Calculated properties

1. 4H-SiC(0001̄):H (one H per top C atom) following adsorption of 6.1 H per square nanometre, A = 0.98 nm² per surface cell: r2SCAN+rVV10 (remark: a rebuilt layer, which a real surface needn't reach; on the hexagonally stacked one of this polytype's two terraces; this method missed its lab check on level shifts) highest occupied state of the slab's upper half relative to the vacuum level -4.51 eV, LUMO level of the upper half of the slab relative to vacuum -1.59 eV
2. originally bare GaN(101̄0) in which 6.1 N per nm² were replaced by 3 F apiece, A = 0.99 nm² per surface cell: r2SCAN+rVV10 (remark: a rebuilt layer, which a real surface needn't reach) highest occupied state of the slab's upper half relative to the vacuum level -8.15 eV, LUMO level of the upper half of the slab relative to vacuum -5.56 eV
3. AlN(0001) with 75% of the surface Al atoms terminated by OH and 25% by H₂O, A = 1.00 nm² per surface cell: HSE06//r2SCAN+rVV10 (remark: the polar slab has an unscreened field) highest occupied state of the slab's upper half relative to the vacuum level -7.54 eV, LUMO level of the upper half of the slab relative to vacuum -1.61 eV